DFT results

Q: What does DFT-PBE give for Pb2SSe (space group Imma)?
A: The theoretical density is 7.636 g/cm3, the average nearest-neighbor distance ⟨d_NN⟩ is 3.037 angstrom, the unit-cell edge length a is 8.646 angstrom, the cell parameter along the b axis is 12.23 angstrom and the lattice constant c is 8.647 angstrom.

Q: What does DFT-PBE give for fcc cobalt?
A: The theoretical density is 8.911 g/cm3, the average nearest-neighbor distance ⟨d_NN⟩ is 2.495 angstrom, the unit-cell edge length a is 3.528 angstrom and the average Co-site bond length (12 nearest neighbors) is 2.495 angstrom.
Experimentally, it has a density of 8.72 g/cm³ (beta, fcc, x-ray) and a = 3.552 Å (α, fcc, phase stable above 400 C).